Computed values

Crystal & Symmetry & System & Functional & Mean electron mass [electron masses] & observed \\
\hline
TiO2 & Fd-3m & at 1.5 GPa & WC & 0.92 & TiO2 (anatase, I41/amd) at ambient pressure: electron mass = 1 m_e (approximate) \\
AlB5N6 & R32 & +1% biaxial strain in the (0001) plane & PBE+D3(BJ) & 1.02 & - \\
Ba3ZrTi2O9 & Cmm2 & - & r2SCAN & 0.70 & - \\
AlB$_3$N$_4$ & Amm2 & at 0.5 GPa & LDA & 0.82 & - \\